Simulation summary

[B3LYP-D4/C-PCM with no outer waters] [As(C2O4)2(OH)2]− in water, octahedral, singlet, ligand bound by 4 carboxyl O; ligand, in any protonation state: oxalate: shortest bond length from As to the ligand's carboxyl O = 1.889 Å, longest bond length from As to the ligand's carboxyl O = 1.927 Å, bond length from As to hydroxide = 1.773 Å